Calculated properties

We ran PBEsol on TaMnB2 in Amm2 and found that its distance from B to its farthest first-shell neighbor is 1.795 Å.

When CoFe3B4 in Pm (under biaxial strain of -3.6% in the (010) plane) is calculated with PBE, the distance from B to its farthest first-shell neighbor is 1.854 Å and the (010) out-of-plane strain is 4.542 %.

We ran LDA on FeNiB2 in Amm2 (ε_[010] = +1.2%, uniaxial) and found that its distance from B to its farthest first-shell neighbor is 2.115 Å and its average transverse strain is -0.400 %.

We ran r2SCAN on V3B4 in Immm and found that its distance from B to its farthest first-shell neighbor is 1.756 Å.

We ran PBE on FeCoB in Pbcm and found that its distance from B to its farthest first-shell neighbor is 2.180 Å.

We ran PBE+D3(BJ) on GaB3N2P2 in Cm (under biaxial strain of -2% in the (001) plane) and found that its distance from B to its farthest first-shell neighbor is 1.641 Å and its (001) out-of-plane strain is 1.047 %.

We ran r2SCAN+D3(BJ) on Al3B5N8 in Amm2 and found that its distance from B to its farthest first-shell neighbor is 1.521 Å.

When AlB7N8 in Imm2 is calculated with PBE+D3(BJ), the distance from B to its farthest first-shell neighbor is 1.512 Å.